DFT results

MoF₅ adsorbed on (112)-oriented, Si-terminated tetragonal MoSi₂ after prior adsorption of 19.4 Mo atoms/nm², simulation cell of 1.24 nm² in the surface plane | rev-vdW-DF2 (remark: the surface itself rearranges; an adsorbed state may be short-lived; it may split as it lands) | net Bader charge of the adsorbate: -1.70 e | adsorbate-induced work function change: 0.65 eV | highest-frequency harmonic mode of the adsorbate: 597 cm⁻¹
a-InGaO (In:Ga = 1:2), O atom (bonded to 3 In and 1 Ga at 2.10 to 2.28 Å), melt-quench model no. 4, without defects | HSE06 on r²SCAN geometries (remark: such values missed their lab check; a learned potential made the glass) | C_Q (e²qQ/h) of ¹⁷O: 3.82 MHz